{"compound": "NaInRuH6", "space_group": "P312", "method": "PBEsol", "calculated direct gap Eg,dir [eV]": 2.077}
{"compound": "hexagonal gallium(III) nitride", "method": "LAK", "calculated direct gap Eg,dir [eV]": 2.484, "lab value": "band gap = 3.39 eV (2H, direct)"}